Zr$_2$HfN$_3$ [Immm] / GGA-PBEsol / longitudinal acoustic velocity (polycrystalline average) 7.167 km/s / v$_t$ (polycrystal) 4.125 km/s / θ$_D$ from the mean sound velocity 601.3 K
WCo$_2$ [Cmcm] / GGA-PBEsol / ΔE$_f$ -0.02 eV per atom
V3Mo [Immm] / GGA-PBEsol (remark: without LO-TO splitting) / highest optical phonon frequency at Γ 294 cm-1
Cu$_2$GeSeTe$_2$ [Cmc2$_1$] / HSE / calculated electronic band gap 0.45 eV
scheelite-type ZrGeO$_4$, +1.6% (100) biaxial strain / HSE / lowest zone-center optical phonon frequency (negative if imaginary) 166.6 cm-1
ZrRuAg$_2$ [I4/mmm] / r²SCAN (remark: without LO-TO splitting) / highest optical phonon frequency at Γ 205 cm-1
Sn2GeSi9 [P3m1], +2.4% uniaxial strain along [0001] / GGA-PBEsol / average DOS within approximately ±0.4 eV of the Fermi level 0.158 states/eV per atom / total energy per atom referenced to zero strain 5.907 meV atom⁻¹ / stress along the uniaxial loading direction (positive for tension) 3.515 GPa
Ag2Sc2S3Se [C2] / evGW0@r²SCAN / calculated electronic band gap 3.35 eV
Ba$_2$Ag$_6$AlGa$_3$ [P$\bar{6}$m2] / r²SCAN+SOC (remark: doubtful) / average DOS within approximately ±0.4 eV of the Fermi level 0.484 states/eV per atom
Ba$_2$LaTaO$_6$ [C2/m], at 10 GPa / PET-MAD-S 1.6 (machine-learned potential) / V/N 15.1 Å^3/atom
Ir$_2$Pt [Immm] / r²SCAN / average DOS within approximately ±0.2 eV of the Fermi level 1.180 states/eV per atom / mean Fermi speed 4.734 10⁵ m/s / unscreened plasma energy averaged over polarisation directions 8.043 eV / orientation-averaged ρλ product 4.581 10⁻¹⁶ Ω m²
Hf$_2$TiAlC$_4$ [Pmmm] / GGA-PBEsol / intrinsic resistivity at 300 K 24.2 uOhm cm